Simulation summary

crystal & symmetry & system & method & remark & result \\
\hline
CoNi$_3$GeSi$_3$ & #25 & Ag replacing Ni ($\mathrm{Ag_{Ni}}$) (10-fold site), site fraction 1/12 & r2SCAN+rVV10 & - & D(E) averaged from about 0.4 eV below to about 0.4 eV above E$_F$ 0.199 states/eV per atom \\
In$_2$AlN$_3$ & #164 & - & r2SCAN & - & calculated band gap E$_g$ 1.65 eV \\
Ag$_5$Pb$_2$O$_6$ & #162 & C replacing O ($\mathrm{C_{O}}$), site fraction 1/12 & r2SCAN & - & D(E) averaged from about 0.4 eV below to about 0.4 eV above E$_F$ 0.172 states/eV per atom \\
Sr$_5$Ag$_2$In & #69 & Ba replacing Sr ($\mathrm{Ba_{Sr}}$) (9-fold site), site fraction 1/20 & PET-OMAD-S (machine-learned potential) & - & ΔE$_{sub}$ 0.12 eV \\
RuNi$_4$Al$_5$ & #123 & (101) facet, 11.4 Å thick film & HSE06 & doubtful: it includes the strain energy of another functional's geometry & γ$_{surf}$ 2.56 J m⁻² \\
Y$_3$ZnGa$_2$ & #164 & - & r2SCAN & - & cell volume per atom 22.6 A^3/atom \\
SrCuO$_6$I & #149 & (11-20) facet, 10.3 Å thick film & r2SCAN & - & maximum atom-resolved spin moment 0.818 μB \\
Ta$_3$W$_3$Mo & #160 & - & r2SCAN+rVV10 & - & D(E) averaged from about 0.4 eV below to about 0.4 eV above E$_F$ 0.581 states/eV per atom \\
Fr5AuBr4 & I4/mmm & (100) surface, 7.8 Å film & HISS & - & IP 4.41 eV \\
Nb$_3$SnS$_6$ & #182 & neutral S-on-Sn antisite ($\mathrm{S_{Sn}}$), calculated in a cell of 40 atoms & LDA & - & D(E) averaged from about 0.4 eV below to about 0.4 eV above E$_F$ 0.446 states/eV per atom \\
Ag$_2$B$_2$SSe$_3$ & #5 & (100) facet, 9.0 Å thick film & PET-MAD-S 1.6 (machine-learned potential) & - & γ$_{surf}$ 0.45 J m⁻² \\
Cs$_2$TcF$_6$ & #164 & neutral native F interstitial ($\mathrm{F_{i}}$), calculated in a cell of 27 atoms & r2SCAN & - & D(E) averaged from about 0.4 eV below to about 0.4 eV above E$_F$ 0.799 states/eV per atom \\